hydroxylated monoclinic HfO2(001), with 7.6 bridging OH per nm², then modified (added HCl: 0.9 per nm²), recoil ejection of Cl from the surface, kick along the outward normal to the Cl atom, which has 1 Cl-Hf bond to the surface and is outermost, 1.06 nm² cell at 0 K, one trajectory after a recoil of 6.365 eV by r2SCAN molecular dynamics => force pulling the Cl atom back toward the surface at 8.8 fs 1.44 eV/Å, force pulling the Cl atom back toward the surface at 17.8 fs 1.52 eV/Å, force pulling the Cl atom back toward the surface at 28.3 fs 1.23 eV/Å, force pulling the Cl atom back toward the surface at 38.8 fs 0.98 eV/Å, force pulling the Cl atom back toward the surface at 50.8 fs 0.78 eV/Å